DFT results

formula; space group; system; functional; remark; Si self-force constant along the softest principal axis [eV/Å²]; Si self-force constant in the principal direction of intermediate stiffness [eV/Å²]; largest eigenvalue of the on-site force-constant matrix of Si [eV/Å²]
GaInZnO4; R3m, No. 160; Si_i defect, ordered approximant, net defect charge +4 e; r2SCAN meta-GGA; "rough, as an atom is too loosely held to be harmonic; its structure depends on the supercell's size"; 34.5; 40.3; 41.8